Simulation summary

With r2SCAN, we obtain for Ba5Sb2OTe in P4/mmm a lowest zone-center optical phonon frequency (negative if imaginary) of -32.15 1/cm.
With r2SCAN, we obtain for BaPdCuGa in #160 (under biaxial strain of +3% in the (0001) plane) a lowest zone-center optical phonon frequency (negative if imaginary) of 43.04 1/cm.
With r2SCAN, we obtain for Mn2CoSn in #216 (under biaxial strain of +1% in the (111) plane) a lowest zone-center optical phonon frequency (negative if imaginary) of 131.4 1/cm.
Calculations on RaAuSeF in P4/nmm (-1.5% biaxial strain in the (110) plane) with PBEsol yield a lowest zone-center optical phonon frequency (negative if imaginary) of -58.68 1/cm.
Calculations on TaNiSi4 in #166 with PBEsol yield a lowest zone-center optical phonon frequency (negative if imaginary) of 114.9 1/cm.
With PBEsol, we obtain for 1T-PdTe2 a lowest zone-center optical phonon frequency (negative if imaginary) of 81.13 1/cm.
Calculations on La2CuAsS5 in #46 (same cell size and shape as La2CuSbS5) with PBEsol yield a lowest zone-center optical phonon frequency (negative if imaginary) of 10.20 1/cm.
With rVV10, we obtain for Ge2P2Te5 in P-3m1 (on the lattice of Ge2As2Te5) a lowest zone-center optical phonon frequency (negative if imaginary) of -123.7 1/cm.
Calculations on AlB3P2As2 in #156 (ε_biax = +2% in the (0001) plane, all other strains zero) with r2SCAN yield a lowest zone-center optical phonon frequency (negative if imaginary) of 77.31 1/cm.
Calculations on Pt6AuSb in #225 with vdW-DF-C09 yield a lowest zone-center optical phonon frequency (negative if imaginary) of 31.91 1/cm.
Calculations on CsTlCaBrI3 in Imm2 with MACE-MPA-0 (machine-learned potential) yield a lowest zone-center optical phonon frequency (negative if imaginary) of -25.99 1/cm.
Calculations on Au5Pd in #155 with EAM (force field) yield a lowest zone-center optical phonon frequency (negative if imaginary) of 52.03 1/cm.
Calculations on Ga6P2As3Sb in #115 (same cell size and shape as In6P2As3Sb) with PET-OMAD-S+D3(BJ) (machine-learned potential) yield a lowest zone-center optical phonon frequency (negative if imaginary) of 45.90 1/cm.
Experimentally, ZnSnAs2 (I-42d) has a thermal conductivity of 7.4 W/(m K) (298 K) and a thermal conductivity of 15 W/(m K) (chalcopyrite, 300 K). With PBEsol, we obtain for chalcopyrite ZnSnAs2 a lowest zone-center optical phonon frequency (negative if imaginary) of 59.16 1/cm, a directionally averaged lattice thermal conductivity κL at 300 K of 15.39 W m-1 K-1, a 300 K lattice thermal conductivity (LTC) transverse to the c axis of 15.02 W m-1 K-1, a c-axis phonon thermal conductivity κph at T = 300 K of 16.13 W m-1 K-1 and a mean phonon thermal conductivity κph at 300 K, excluding phonon-isotope scattering of 15.80 W m-1 K-1.
Calculations on CdSe in #136 ([110], [001] shear strain component = +3.6%) with PBEsol yield a lowest zone-center optical phonon frequency (negative if imaginary) of 12.72 1/cm.
With r2SCAN+D3(BJ), we obtain for Li2HfI6 in #148 a lowest zone-center optical phonon frequency (negative if imaginary) of 51.69 1/cm.
Calculations on Cu2ZrP2 in P-3m1 with HSE06 yield a lowest zone-center optical phonon frequency (negative if imaginary) of 111.2 1/cm.
With r2SCAN, we obtain for delafossite PdCoO2 in #166 (ε_biax = +2.4% in the (0001) plane, all other strains zero) a lowest zone-center optical phonon frequency (negative if imaginary) of 160.2 1/cm.
With PET-OMat-S (machine-learned potential), we obtain for IrCuGa4 in I422 a lowest zone-center optical phonon frequency (negative if imaginary) of 84.85 1/cm.
Calculations on TaPtNi2 in I4/mmm with PBEsol yield a lowest zone-center optical phonon frequency (negative if imaginary) of 111.9 1/cm.
Calculations on LiPd2Cu9 in #164 with PET-OMat-S (machine-learned potential) yield a lowest zone-center optical phonon frequency (negative if imaginary) of 84.45 1/cm.
With PET-OMAD-S (machine-learned potential), we obtain for Cd5SSeTe3 in #160 (uniaxially strained by +0.8% along [0001]) a lowest zone-center optical phonon frequency (negative if imaginary) of 20.42 1/cm.
With r2SCAN, we obtain for Y2ZnIn in #225 a lowest zone-center optical phonon frequency (negative if imaginary) of 111.3 1/cm.
With HSE06, we obtain for Ca5Sb2OTe in #123 a lowest zone-center optical phonon frequency (negative if imaginary) of 47.18 1/cm.